Computed values

Formula & Space group & Case & expt. & Theory & Result \\
\hline
BaHf₅Sn₃ & Cmcm & - & - & DFT (r2SCAN) & ρ 9.63 g/cc; energy relative to competing phases 101 meV/atom; cohesive energy 5.20 eV atom⁻¹; electronic DOS g(EF) 0.59 per eV per atom \\
Y3NiHfN5 & R3m & - & - & DFT (r2SCAN) & ρ 6.69 g/cc; energy relative to competing phases 143 meV/atom; cohesive energy 6.21 eV atom⁻¹ \\
CaCoSiH & P4/nmm & - & - & DFT (r2SCAN) & ρ 3.64 g/cc; energy relative to competing phases 65 meV/atom; cohesive energy 3.98 eV atom⁻¹; electronic DOS g(EF) 0.25 per eV per atom \\
wurtzite Ge₀.₅Si₀.₅ & - & - & - & r2SCAN+rVV10 & ρ 3.95 g/cc; energy relative to competing phases 27 meV/atom; cohesive energy 4.41 eV atom⁻¹ \\
MgSiO₂(CO₃) & P2₁ & - & - & r2SCAN+rVV10 & ρ 2.89 g/cc; energy relative to competing phases 47 meV/atom; cohesive energy 6.08 eV atom⁻¹ \\
Sc₂Ge₂TeF₁₃ & P-1 & - & - & r2SCAN+rVV10 & ρ 4.20 g/cc; energy relative to competing phases 49 meV/atom; cohesive energy 4.86 eV atom⁻¹ \\
FeRhAl₂ & P-3m1 & - & - & DFT (r2SCAN) & ρ 6.19 g/cc; energy relative to competing phases 131 meV/atom; cohesive energy 4.90 eV atom⁻¹; electronic DOS g(EF) 0.47 per eV per atom \\
Ga₂Ge₇ & P6₃/mmc & - & - & DFT (r2SCAN) & ρ 5.31 g/cc; energy relative to competing phases 180 meV/atom; cohesive energy 3.47 eV atom⁻¹; electronic DOS g(EF) 0.24 per eV per atom \\
CoAl2Si & Cmcm & - & - & DFT (r2SCAN) & ρ 4.13 g/cc; energy relative to competing phases 81 meV/atom; cohesive energy 4.42 eV atom⁻¹; electronic DOS g(EF) 0.41 per eV per atom \\
cementite-type Pd₃Si & - & - & density 10.12 g/cm³ (Fe3C type) & DFT (r2SCAN) & ρ 9.94 g/cc; energy relative to competing phases -52 meV/atom; cohesive energy 4.85 eV atom⁻¹; electronic DOS g(EF) 0.20 per eV per atom \\
Ga2SiTe5 & Imm2 & - & - & r2SCAN+rVV10 & ρ 5.35 g/cc; energy relative to competing phases 29 meV/atom; cohesive energy 3.17 eV atom⁻¹ \\
NaSnTe & P-3m1 & - & - & optB86b-vdW & ρ 3.96 g/cc; energy relative to competing phases 146 meV/atom; electronic DOS g(EF) 0.12 per eV per atom \\
CaSi₂Sb & P2₁ & - & - & DFT (r2SCAN) & ρ 3.47 g/cc; energy relative to competing phases 64 meV/atom; cohesive energy 3.98 eV atom⁻¹; electronic DOS g(EF) 0.11 per eV per atom \\
Ba₄Ta₂O₉ & Pnma & no spin & - & DFT (r2SCAN) & ρ 7.14 g/cc; cohesive energy 6.50 eV atom⁻¹ \\
CoNiCu3 & R3m & - & - & DFT (r2SCAN) & ρ 9.19 g/cc; energy relative to competing phases 53 meV/atom; cohesive energy 4.17 eV atom⁻¹; electronic DOS g(EF) 0.55 per eV per atom \\
In₂AlO₄ & R-3m & - & - & DFT (r2SCAN) & ρ 6.27 g/cc; energy relative to competing phases 51 meV/atom; cohesive energy 5.06 eV atom⁻¹; electronic DOS g(EF) 0.02 per eV per atom \\
Sc₂Te₂S & Fddd & - & - & r2SCAN+rVV10 & ρ 4.74 g/cc; energy relative to competing phases 21 meV/atom; cohesive energy 4.98 eV atom⁻¹ \\
Sc₂In & P6₃/mmc & - & - & DFT (r2SCAN) & ρ 4.92 g/cc; energy relative to competing phases -31 meV/atom; cohesive energy 3.96 eV atom⁻¹; electronic DOS g(EF) 0.88 per eV per atom \\
LaCoInO₅ & Pnma & - & - & r2SCAN+U & ρ 6.04 g/cc; energy relative to competing phases 170 meV/atom; electronic DOS g(EF) 0.11 per eV per atom \\
CaBi(AsO₄)Cl₂ & P-1 & - & - & r2SCAN+rVV10 & ρ 4.51 g/cc; energy relative to competing phases 67 meV/atom; cohesive energy 4.33 eV atom⁻¹ \\
Ni₃MnFeGaO₈ & R3m & - & - & r2SCAN+U & ρ 5.68 g/cc; energy relative to competing phases 7 meV/atom \\
SrNiAlSi2 & P4/nmm & - & - & DFT (r2SCAN) & ρ 4.32 g/cc; cohesive energy 4.36 eV atom⁻¹; electronic DOS g(EF) 0.339 per eV per atom \\
MgCoC & P3m1 & - & - & DFT (r2SCAN) & ρ 3.88 g/cc; energy relative to competing phases 77 meV/atom; cohesive energy 4.61 eV atom⁻¹; electronic DOS g(EF) 0.42 per eV per atom \\
LaPaB₈ & P4₂/mnm & - & - & DFT (r2SCAN) & ρ 7.14 g/cc; energy relative to competing phases 40 meV/atom; cohesive energy 6.59 eV atom⁻¹; electronic DOS g(EF) 0.35 per eV per atom \\
Gd3TiO6 & Ia-3 & - & - & r2SCAN+U & ρ 7.06 g/cc; energy relative to competing phases 80 meV/atom \\
CuAuGeSe₃ & P-1 & - & - & r2SCAN+rVV10 & ρ 6.81 g/cc; energy relative to competing phases 86 meV/atom; cohesive energy 3.51 eV atom⁻¹ \\
CaTiN₂ & I4₁/amd & - & - & DFT (r2SCAN) & ρ 4.12 g/cc; cohesive energy 5.51 eV atom⁻¹; electronic DOS g(EF) 0.017 per eV per atom \\
FeGa₂Ti₆O₆ & C2/m & - & - & DFT (r2SCAN) & ρ 5.42 g/cc; energy relative to competing phases 140 meV/atom; cohesive energy 5.85 eV atom⁻¹; electronic DOS g(EF) 0.26 per eV per atom \\
MnIr₂Ga₂ & P-3m1 & - & - & DFT (r2SCAN) & ρ 12.22 g/cc; energy relative to competing phases 89 meV/atom; cohesive energy 5.04 eV atom⁻¹; electronic DOS g(EF) 0.34 per eV per atom \\
Au₂MoCO₆ & P-1 & - & - & r2SCAN+rVV10 & ρ 6.53 g/cc; energy relative to competing phases 90 meV/atom; cohesive energy 5.03 eV atom⁻¹; electronic DOS g(EF) 0.14 per eV per atom \\
GaGeSb & Imma & - & - & r2SCAN+rVV10 & ρ 5.44 g/cc; energy relative to competing phases 153 meV/atom; cohesive energy 3.28 eV atom⁻¹; electronic DOS g(EF) 0.13 per eV per atom \\
VMo₂Ge₂ & P4/mbm & - & - & DFT (r2SCAN) & ρ 8.56 g/cc; energy relative to competing phases 234 meV/atom; cohesive energy 4.77 eV atom⁻¹; electronic DOS g(EF) 0.56 per eV per atom \\